Simulation summary

crystal  space group  theory  result
Sc$_{3}$Mg$_{3}$IrGe$_{2}$  P$\bar{6}$2m  DFT-r2SCAN  Sc-3d N(E$_{F}$) per eV per Sc atom 0.65; Ir-5d N(E$_{F}$) per eV per Ir atom 0.28; Ge-4s N(E$_{F}$) per eV per Ge atom 0.010; Ge-4p N(E$_{F}$) per eV per Ge atom 0.32
HfTiSi$_{2}$  Pmc2$_{1}$  DFT-r2SCAN  unscreened plasma energy of the conduction electrons 2.61 eV; minimum Drude plasma frequency over polarization directions 2.55 eV; lowest plasmon frequency 18.82 eV; solar absorptivity of the opaque material 46 %; visible light transmittance of a 10 nm film 28 %; hyperbolic spectral bandwidth Δ(ħω) 0.00 eV
Ni$_{7}$Sn$_{2}$GeAs$_{2}$  I4/mmm  DFT-HSE06  calculated energy gap including spin-orbit interaction 0.00 eV
C$_{14}$H$_{28}$N$_{2}$O$_{12}$Zn  P$\bar{1}$  r²SCAN+rVV10  principal EFG component V$_{zz}$ at the N site -7.35 ×10²¹ V/m²; η of the EFG at N 0.21; modulus of the nitrogen nuclear quadrupole coupling e²Qq/h 3.63 MHz; highest nuclear quadrupole resonance frequency of nitrogen 2.92 MHz; principal EFG component V$_{zz}$ at the Zn site 4.76 ×10²¹ V/m²; η of the EFG at Zn 0.44